Relaxed structures from a DFT study of Mn at the Σ13 (510)[001] symmetric tilt grain boundary in bcc Mo

They can include metastable forms and reference structures, such as a clean host or a free molecule. Learned potentials proposed many of the starting structures, and made any amorphous part.

A bicrystal and its third vector (MnMo125, net moment 2.5 μB), relaxed in r2SCAN:
126
Lattice="4.7262 8.0329 -0.0036 -4.7262 8.0329 -0.0047 0.0031 -0.0137 26.3671" pbc="T T T"
Mo -3.15 6.821 0.001
Mo 0.001 6.818 0.002
Mo 3.152 6.818 0.007
Mo -3.15 9.97 -0.005
Mo 0.002 9.968 0
Mo 3.151 9.968 0
Mo 0.002 3.776 1.27
Mo -1.574 11.809 1.27
Mo 1.577 11.809 1.27
Mo 0.002 0.575 1.608
Mo -1.574 8.608 1.608
Mo 1.577 8.609 1.608
Mo -1.574 5.626 2.202
Mo 1.577 5.626 2.197
Mo 0.001 13.659 2.199
Mo -3.149 10.491 2.977
Mo 0.002 10.488 2.979
Mo 3.152 10.488 2.979
Mo -3.149 7.409 3.461
Mo 0.001 7.408 3.461
Mo 3.153 7.408 3.466
Mo 0.003 4.344 4.175
Mo -1.575 12.376 4.175
Mo 1.577 12.377 4.176
Mo 0.003 1.226 4.744
Mo -1.575 9.259 4.744
Mo 1.577 9.258 4.746
Mo -1.573 6.181 5.339
Mo 1.577 6.182 5.331
Mo 0.001 14.214 5.335
Mo -1.574 3.084 5.998
Mo 1.577 3.089 6.004
Mo 0.002 11.117 5.995
Mo -3.149 8.034 6.594
Mo 0.001 8.033 6.603
Mo 3.154 8.033 6.603
Mo 0.002 4.945 7.204
Mo -1.575 12.978 7.204
Mo 1.577 12.978 7.209
Mo 0.003 1.85 7.869
Mo -1.575 9.882 7.869
Mo 1.577 9.886 7.874
Mo 1.577 6.806 8.449
Mo -1.575 6.808 8.456
Mo 0.004 14.841 8.452
Mo -1.569 3.686 9.035
Mo -0.003 11.719 9.031
Mo 1.577 3.688 9.062
Mo -3.149 8.657 9.741
Mo 0.001 8.665 9.745
Mo 3.154 8.665 9.745
Mo -3.149 5.561 10.226
Mo -0.003 5.586 10.208
Mo 3.157 5.587 10.212
Mo 0.016 2.393 11.009
Mo -1.589 10.425 11.009
Mo 1.576 10.436 11.012
Mo -1.575 7.439 11.586
Mo 1.578 7.431 11.568
Mo 0.004 15.472 11.582
Mn 1.577 4.303 11.845
Mo -1.534 4.237 11.93
Mo -0.042 12.27 11.926
Mo -3.147 9.2 13.139
Mo -3.147 6.064 13.185
Mo 0.012 6.078 13.175
Mo 3.147 6.079 13.18
Mo 0.008 9.225 13.19
Mo 3.151 9.225 13.19
Mo 1.583 4.204 14.345
Mo -1.585 4.236 14.456
Mo 0.026 12.269 14.451
Mo -1.577 7.435 14.785
Mo 1.581 7.417 14.776
Mo 0.013 15.468 14.781
Mo 0.011 2.388 15.353
Mo -1.571 10.421 15.353
Mo 1.583 10.402 15.365
Mo 0.019 5.533 16.135
Mo 3.146 5.532 16.139
Mo -3.144 5.555 16.165
Mo -3.144 8.633 16.622
Mo 0.007 8.624 16.626
Mo 3.157 8.623 16.626
Mo -1.569 3.657 17.346
Mo 1.582 3.657 17.32
Mo 0.006 11.69 17.342
Mo -1.567 6.779 17.914
Mo 1.582 6.773 17.906
Mo 0.004 14.812 17.91
Mo 0.007 1.822 18.498
Mo -1.569 9.855 18.498
Mo 1.582 9.852 18.499
Mo 0.007 4.918 19.156
Mo -1.569 12.951 19.155
Mo 1.582 12.95 19.164
Mo -3.144 8.004 19.761
Mo 0.007 8.003 19.765
Mo 3.157 8.003 19.765
Mo -1.569 3.056 20.376
Mo 1.582 3.056 20.369
Mo 0.007 11.089 20.372
Mo -1.568 6.153 21.036
Mo 1.582 6.152 21.032
Mo 0.006 14.186 21.033
Mo 0.007 1.197 21.623
Mo -1.569 9.23 21.623
Mo 1.582 9.229 21.623
Mo 0.007 4.317 22.19
Mo -1.569 12.35 22.19
Mo 1.582 12.349 22.192
Mo -3.144 7.381 22.912
Mo 0.007 7.38 22.907
Mo 3.157 7.38 22.911
Mo -3.144 10.462 23.381
Mo 0.007 10.46 23.387
Mo 3.157 10.46 23.387
Mo -1.568 5.598 24.174
Mo 1.582 5.597 24.17
Mo 0.006 13.631 24.17
Mo 0.007 0.547 24.76
Mo -1.568 8.58 24.76
Mo 1.583 8.579 24.759
Mo 0.007 3.747 25.097
Mo -1.569 11.78 25.097
Mo 1.582 11.78 25.097
